{"compound": "gas-phase ion-pair production with cation rearrangement (e⁻ + La(SiH3)3 → La(SiH3)2⁺ + SiH3⁻ + e⁻)", "method": "B2GP-PLYP-D3(BJ)//ωB97X-D3(BJ)", "remark": "not checked against measurements", "reaction threshold energy from thermochemistry at 0 K [eV]": 6.34}
{"compound": "the gas-phase ion-pair formation e⁻ + RhF2(OH) → RhF2⁺ + OH⁻ + e⁻", "method": "PBE0-D3(BJ)//ωB97X-D3(BJ)", "remark": "not checked against measurements", "reaction threshold energy from thermochemistry at 0 K [eV]": 11.10}
{"compound": "dissociative electron capture by gaseous WCl5(NH2) to form the WCl5⁻ anion and neutral NH2", "method": "PBE0-D3(BJ)//ωB97X-D3(BJ)", "remark": "not checked against measurements", "reaction threshold energy from thermochemistry at 0 K [eV]": -1.04}
{"compound": "the gas-phase dissociative ionization e⁻ + Ga(allyl)3 → Ga(allyl)2⁺ + allyl + 2 e⁻", "method": "PBE0-D3(BJ)//ωB97X-D3(BJ)", "remark": "not checked against measurements", "reaction threshold energy from thermochemistry at 0 K [eV]": 8.26}
{"compound": "gas-phase dissociative electron attachment e⁻ + ZnEt(SMe) → ZnEt⁻ + SMe", "method": "B2GP-PLYP-D3(BJ)//ωB97X-D3(BJ)", "remark": "not checked against measurements", "reaction threshold energy from thermochemistry at 0 K [eV]": 2.56}
{"compound": "electron-attachment-induced cleavage of vapor-phase CCl3I into neutral CCl2I and the atomic chlorine anion", "method": "B2GP-PLYP-D3(BJ)//ωB97X-D3(BJ)", "remark": "not checked against measurements", "reaction threshold energy from thermochemistry at 0 K [eV]": -0.72}
{"compound": "dissociative attachment of a free electron to CHI2 (gas phase, products CI2⁻ and H)", "method": "PBE0-D3(BJ)//ωB97X-D3(BJ)", "remark": "not checked against measurements", "reaction threshold energy from thermochemistry at 0 K [eV]": 1.63}
{"compound": "gas-phase ion-pair formation e⁻ + SnHEt3 → SnHEt2⁻ + C2H5⁺ + e⁻", "method": "B2GP-PLYP-D3(BJ)//ωB97X-D3(BJ)", "remark": "not checked against measurements", "reaction threshold energy from thermochemistry at 0 K [eV]": 9.17}
{"compound": "ion-pair production in the gas phase (e + FeH(CO)2 → CO⁺ + FeH(CO)⁻ + e)", "method": "B2GP-PLYP-D3(BJ)//ωB97X-D3(BJ)", "remark": "not checked against measurements; a ground state's spin is unsure; spin-contaminated", "reaction threshold energy from thermochemistry at 0 K [eV]": 14.16}
{"compound": "dissociative electron ionisation of isolated Ge(OH)2 (products: Ge(OH), OH⁺, 2 e⁻)", "method": "B2GP-PLYP-D3(BJ)//ωB97X-D3(BJ)", "remark": "not checked against measurements", "reaction threshold energy from thermochemistry at 0 K [eV]": 17.46}
{"compound": "gas-phase dissociative ionization e⁻ + ZnCl(NEt2) → ZnCl⁺ + NEt2 + 2 e⁻", "method": "B2GP-PLYP-D3(BJ)//ωB97X-D3(BJ)", "remark": "not checked against measurements", "reaction threshold energy from thermochemistry at 0 K [eV]": 11.92}
{"compound": "the gas-phase ion-pair formation e⁻ + AsH2(OH) → AsH2⁺ + OH⁻ + e⁻", "method": "PBE0-D3(BJ)//ωB97X-D3(BJ)", "remark": "not checked against measurements", "reaction threshold energy from thermochemistry at 0 K [eV]": 11.08}
{"compound": "gas-phase dissociative electron attachment e⁻ + MnMe(CO)2 → MnMe(CO)⁻ + CO", "method": "B2GP-PLYP-D3(BJ)//ωB97X-D3(BJ)", "remark": "not checked against measurements; spin-contaminated", "reaction threshold energy from thermochemistry at 0 K [eV]": 0.01}
{"compound": "electron-attachment-induced cleavage of vapor-phase CdCl2 into neutral CdCl and the atomic chlorine anion", "method": "CCSD(T)//ωB97X-D3(BJ)", "remark": "not checked against measurements", "reaction threshold energy from thermochemistry at 0 K [eV]": 0.34}
{"compound": "ion-pair production in the gas phase (e + W(CO)3(N2) → CO⁺ + W(CO)2(N2)⁻ + e)", "method": "B2GP-PLYP-D3(BJ)//ωB97X-D3(BJ)", "remark": "not checked against measurements", "reaction threshold energy from thermochemistry at 0 K [eV]": 14.78}
{"compound": "dissociative electron ionisation of isolated SnF2(NH2)2 (products: SnF2(NH2), NH2⁺, 2 e⁻)", "method": "r2SCAN-D4//ωB97X-D3(BJ)", "remark": "not checked against measurements", "reaction threshold energy from thermochemistry at 0 K [eV]": 13.85}